Computed values

Formula & Space group & Case & Theory & Remark & Calculated band gap [eV] & measured \\
\hline
AlCd$_2$ & Cmmm & - & DFT-HSE06 & - & 0.0 & - \\
Al6N2P2SbAs & P1 & - & DFT-PBEsol & - & 0.0 & - \\
3R-MoS$_2$ & R3m & at 1 gigapascals & DD-RSH-CAM & - & 1.3 & - \\
AgKH$_2$ & C2/m & - & DFT-r2SCAN & - & 1.9 & - \\
In2SnSb & R3m & - & r²SCAN+SOC & - & 0.0 & - \\
BaYCuS3 & Cmcm & +2.25% shear strain between [001] and [010] & DFT-HSE06 & - & 2.1 & - \\
Zn$_4$CuPt & C2/m & - & DFT-PBEsol & - & 0.0 & - \\
PtSnS$_2$TeSe & C2/m & uniaxial strain ∥ [010]: +2.4%, transverse dimensions constant & rVV10 & doubtful: the gap is so narrow that the bands may be crossed or inverted & 0.1 & - \\
alpha-NaFeO2-type SrHfN2 & R-3m & - & LMBJ & - & 1.5 & - \\
CaCd2Ga2N4 & Cm & on the lattice of CaMg2Ga2N4 & DD-PBE0+SOC & - & 1.6 & - \\
scheelite-type BaMoO4 & I41/a & - & DFT-HSE06 & - & 5.5 & optical gap = 4.47 eV (scheelite, powder, ball-milled 30 min at 850 rpm, crystallite size 27 nm, UV-Vis absorption) \\
AlInSrTe$_4$ & P4/nbm & lattice fixed to that of BaInAlTe$_4$ & DFT-HSE06 & - & 1.6 & - \\
Ti$_2$BiNaO$_6$ & Imm2 & - & r²SCAN+D3(BJ)-ATM & - & 2.7 & Na0.5Bi0.5TiO3 (alloy, R3c): optical gap = 3.03 eV (ceramic, UV-visible) \\
TaNbGe & I4mm & on the lattice of TaNbSn & DFT-r2SCAN & - & 0.0 & - \\
Cu$_2$GaScO$_4$ & P$\bar{3}$m1 & 1/1 superlattice & DFT-PBEsol & - & 1.0 & - \\
RhNaRb$_2$Br$_6$ & P$\bar{3}$m1 & - & DFT-HSE06 & - & 3.1 & - \\